Simulation summary

bare Si(100), with buckled dimers (p(2×2)), surface Si atom (bonded to 3 Si, and to C of the adsorbate; 0.3 Å below the adsorbate-free surface's top heavy atom) beside reacted acetylacetone (enol) (split into C5H7O (on Si) and OH (on Si)), coverage 0.85 per nm²; r2SCAN ΔSCF on r2SCAN+rVV10 geometries (remark: other products may be lower); Si 2p3/2 core-electron binding energy (CEBE) from the adsorbate-free substrate's vacuum level on a scale anchored to one measured line 104.63 eV; Si 2p3/2 relative binding energy (substrate line set to zero) 0.39 eV; initial-state Si 2p3/2 chemical shift referenced to the substrate signal 0.24 eV; Si 2p3/2 core-level shift from the substrate line (final-state part only) 0.15 eV